DFT-PBEsol run on TiSe₂ (titanium selenide), 2D sheet, isotropic in-plane strain of -3% finished: mean nearest-neighbor separation = 2.513 angstrom, geometric thickness (center to center of the outermost atoms) = 3.200 angstrom, min. Se–1NN distance = 2.513 angstrom, d_max from Se to its first coordination shell = 2.513 angstrom
DFT-PBEsol run on zincblende AlP in F-43m, +3% biaxial (111) strain at constant perpendicular cell length finished: mean nearest-neighbor separation = 2.394 angstrom, min. Al–1NN distance = 2.394 angstrom, d_max from Al to its first coordination shell = 2.424 angstrom
DFT-PBE run on Mg2CdZn2O5 in R3m, +2.25% biaxial strain in the (10-10) plane, other dimensions held finished: mean nearest-neighbor separation = 2.039 angstrom, min. Cd–1NN distance = 2.199 angstrom, d_max from Cd to its first coordination shell = 2.280 angstrom
DFT-PBE run on Hf₃AlN (hafnium aluminum nitride) in Cmcm, +2.25% biaxial (001) strain at constant perpendicular cell length finished: mean nearest-neighbor separation = 2.402 angstrom, min. N–1NN distance = 2.274 angstrom, d_max from N to its first coordination shell = 2.280 angstrom
DFT-PBE run on C₆Si₂Ta₇W in Cm, uniaxially strained by +1.6% along [001], zero transverse strain finished: mean nearest-neighbor separation = 2.164 angstrom, min. Si–1NN distance = 2.152 angstrom, d_max from Si to its first coordination shell = 2.621 angstrom
PBE+D3(BJ) run on CaH₂NY in P-6m2, cell parameters taken from CaScNH₂ finished: mean nearest-neighbor separation = 2.198 angstrom, ⟨d⟩ from the Y site to its 3 NNs = 2.008 angstrom
DFT-PBEsol run on MnFePd6 in Fm-3m, +3% biaxial strain in the (001) plane, other dimensions held finished: mean nearest-neighbor separation = 2.760 angstrom, min. Pd–1NN distance = 2.760 angstrom, d_max from Pd to its first coordination shell = 2.800 angstrom
DFT-PBEsol run on NbSnS₄ (niobium tin sulfide), 2D sheet finished: mean nearest-neighbor separation = 2.483 angstrom, geometric thickness (center to center of the outermost atoms) = 2.893 angstrom, a-axis length = 3.490 angstrom, lattice constant b = 6.408 angstrom, ⟨d⟩ from the Nb site to its 6 NNs = 2.471 angstrom
PBE+D3(BJ) run on ZrSeTe in P-6m2, on the lattice of MoSeTe finished: mean nearest-neighbor separation = 2.755 angstrom, ⟨d⟩ from the Zr site to its 6 NNs = 2.755 angstrom
PBE+D3(BJ) run on S₅Se₃W₄ in P3m1, -3% biaxial (0001) strain at constant perpendicular cell length finished: mean nearest-neighbor separation = 2.422 angstrom, min. Se–1NN distance = 2.511 angstrom, d_max from Se to its first coordination shell = 2.512 angstrom
DFT-PBE run on Sn2GeSe3 in P-3m1, +4.5% shear strain between [11-20] and [0001] finished: mean nearest-neighbor separation = 2.889 angstrom, min. Sn–1NN distance = 2.951 angstrom, d_max from Sn to its first coordination shell = 3.069 angstrom
DFT-PBE run on Ag-In-Sn-Bi compound Ag₉InSnBi in P3m1, +2% biaxial (0001) strain at constant perpendicular cell length finished: mean nearest-neighbor separation = 3.015 angstrom, min. Sn–1NN distance = 3.015 angstrom, d_max from Sn to its first coordination shell = 3.102 angstrom